Calculated properties

Calculations on Tl₃SbO₃ [R3m] with PBEsol (remark: without LO-TO splitting) yield a top optical phonon of 572 cm⁻¹. With TPSS, we obtain for TiTaGe2Si2 [F222] a volume of 14.8 Å³ per atom. Calculations on BaCaTi2O6 [Pmm2] with r2SCAN yield a volume of 12.3 Å³ per atom. With GW (G0W0@PBE), we obtain for ZnSiN₂ [P3m1] (+2% [0001] uniaxial strain, lateral dimensions fixed) a theoretical smallest direct gap of 1.588 eV.